{"formula": "sodium borohydride (NaBH₄)", "sg": "Pnma", "xc": "DFT-r2SCAN", "H₂ removal energy averaged over the entire H₂ content [eV per molecule]": 1.07, "maximum mass loss as H₂ [%]": 10.66}
{"formula": "In₇Te", "sg": "Fm3̄m", "xc": "vdW-DF-cx", "calculated density [g/cm³]": 7.12, "E_hull (compound itself excluded from the hull) [meV per atom]": 41, "Fermi-level density of states [per eV per atom]": 0.39}
{"formula": "Cs₂Ta₃Br₉", "sg": "C2/m", "xc": "DFT-r2SCAN", "formation energy per atom [eV/atom]": -1.35}
{"formula": "MgHg₂Cd₂Te₅", "sg": "I4̄m2", "case": "light: lamp, lifetime: 1, gap: HSE06, bands: semilocal", "xc": "AMSET (on r2SCAN's bands)", "electron mobility in the cell [cm² V⁻¹ s⁻¹]": 675.8, "hole mobility μ_p in the solar cell [cm² V⁻¹ s⁻¹]": 33.3}
{"formula": "ScCu4Sn", "sg": "F-43m", "xc": "the RPA on formation and cohesion (on r2SCAN's orbitals)", "cohesive energy in the random-phase approximation [eV/atom]": 3.61}
{"formula": "Ni₆AlGe", "sg": "Fm3̄m", "xc": "DFT-r2SCAN", "V/N [Å³/atom]": 11.0}
{"formula": "CeFeCo", "sg": "Imma", "xc": "DFT-r2SCAN", "shear modulus μ [GPa]": 22, "Young's modulus (Y) [GPa]": 62}
{"formula": "mercurous nitrate (HgNO₃)", "sg": "P2₁", "xc": "r2SCAN+rVV10", "bulk elastic modulus [GPa]": 26}
{"formula": "YPd4Al8", "sg": "I4/mmm", "xc": "BEEF-vdW", "computed band-gap energy [eV]": 0.00}
{"formula": "Fe₈Si", "sg": "I4/mmm", "xc": "DFT-r2SCAN", "E(lowest non-altermagnetic order) − E(lowest altermagnetic order) [meV per magnetic atom]": -284.8}
{"formula": "Ba₂Pd₃Si₅", "sg": "Ibam", "xc": "DFT-r2SCAN", "V/N [Å³/atom]": 19.9}
{"formula": "CaYRh4", "sg": "F-43m", "xc": "the RPA on the volume (on r2SCAN's orbitals)", "RPA atomic volume [Å³/atom]": 17.73}
{"formula": "BeCdGe₂As₄", "sg": "I4̄", "xc": "a fit to the RPA's screening (on r2SCAN's bands)", "range-separation parameter μ [Å⁻¹]": 1.20}
{"formula": "sodium uranate(V) (NaUO₃)", "sg": "Pnma", "xc": "DFT-r2SCAN", "formation energy per atom [eV/atom]": -3.14, "expt.": "formation enthalpy = -1497.6 kJ/mol (298.15 K, solution calorimetry)"}
{"formula": "RbSc2F7", "sg": "Cmmm", "xc": "r2SCAN+rVV10", "formation energy per atom [eV/atom]": -4.10}
{"formula": "CdSbP", "sg": "I212121", "xc": "DFT-r2SCAN", "calculated density [g/cm³]": 5.52, "E_hull (compound itself excluded from the hull) [meV per atom]": 57, "atomization energy per atom [eV/atom]": 2.41}
{"formula": "spinel zinc ferrite(100)", "sg": "Fd3̄m", "xc": "r2SCAN+U", "γ_surf [J m⁻²]": 1.31}
{"formula": "Ti", "sg": "P6/mmm", "case": "no spin", "xc": "DFT-r2SCAN", "bulk elastic modulus [GPa]": 119, "expt.": "Ti (ω, P6/mmm): bulk modulus = 138 GPa"}
{"formula": "Ca₅(BO₃)₃Cl", "sg": "C222₁", "xc": "PBE0", "net magnetization [μB per atom]": 0.00}
{"formula": "Sr₂BeN₂", "sg": "I4/mmm", "xc": "the RPA on formation and cohesion (on r2SCAN's orbitals)", "RPA energy of formation ΔE_f [eV/atom]": -0.95, "cohesive energy in the random-phase approximation [eV/atom]": 4.11}
{"formula": "CdSiS3", "sg": "Pc", "xc": "DFT-r2SCAN", "computed band-gap energy [eV]": 2.69}
{"formula": "NiPtF₆", "sg": "R3̄", "xc": "r2SCAN+U", "shear modulus μ [GPa]": 31, "Young's modulus (Y) [GPa]": 78}
{"formula": "PbPr2Si2S8", "sg": "Cc", "xc": "DFT-HSE06", "remark": "4f levels left out", "computed band-gap energy [eV]": 3.15}
{"formula": "V₅Se₈", "sg": "C2/m", "xc": "DFT-r2SCAN", "V/N [Å³/atom]": 20.3}